First-principles data

Formula & Space group & Case & Method & Remark & Result & measured \\
\hline
Ta₂W₃ & - & (001) slab, ~8 Å thick ({100} of the parent cubic lattice) & HSE12s & - & density of states within about 0.2 eV of the Fermi energy 1.348 states/eV per atom & - \\
Y5PtS4 & I4/mmm & (100) surface, 7.8 Å film & r2SCAN+SOC & - & density of states within about 0.2 eV of the Fermi energy 0.580 states/eV per atom & - \\
cadmium monosulfide (CdS) & P1 & neutral Cd vacancy defect (site 3 of 6), 36-site supercell & r²SCAN & - & theoretical largest eigenvalue gap in the neighborhood of the Fermi level 1.334 eV; theoretical energy separation between the highest filled and lowest empty states 0.000 eV & undoped CdS (hexagonal (greenockite)): band gap 2.42 eV (direct) \\
MgZnGa & P-6m2 & substitutional Li on the Zn site, 1 out of 12 & r²SCAN & doubtful: the cell's symmetry or starting geometry may have kept it from a lower structure & substitution energy -0.4 eV & - \\
HfRh₂Zn & P4/mmm & neutral C interstitial, 32-site supercell & r²SCAN & - & largest atomic shift in the host crystal 0.272 Å & - \\
YPd₂Si(100) surface & Pnma & film 7.3 angstroms in thickness & MACE-MPA-0 (machine-learned potential) & - & surface energy γ 1.5 J m⁻² & - \\
trigonal elemental selenium & - & substitutional Mo, with 1.85% molybdenum & DFT-LDA & - & net μ_spin per cell 2 μB; maximum site-projected spin moment 1.420 μB & - \\
Rh₅PtAl₆ & C2/m & substitutional Pb on the Al site (next to 6 Al, 2 Pt and 6 Rh), 1 out of 18 & PET-OMAD-S (machine-learned potential) & - & substitution energy 3.6 eV & - \\